DFT results

crystal	space group	method	calculated band gap [eV]
AuCd₂I₇	I2₁2₁2₁	DFT (PBE)	2.06
EuHBr	P4/nmm	r2SCAN meta-GGA	0.67